Computed values

ordered ferroelectric HfZrO4, interstitial P (P_i) diffusion, -1 charge state
functional: hybrid DFT (HSE06)
migration barrier Em in the [0 0 1] direction: 0.61 eV